Calculated properties

gaseous SiCpH3⁺, doublet, cation of: (cyclopentadienyl)silane by ωB97X-D3(BJ) → largest hydrogen–silicon–hydrogen bond angle 114 degrees